First-principles data

| Compound | Symmetry | Method | Electron-phonon coupling λ in r2SCAN |
|---|---|---|---|
| Mg₂LaLi | P4/nmm | linear response in r²SCAN | 0.20 |